First-principles data

Task: estimate the PBE result for MoSi in Cmmm.
Answer: formation energy -0.04 eV/atom